Cd3Ca5Br16 in Cm, #8 | r²SCAN+rVV10 | atomic volume 31 Å3/atom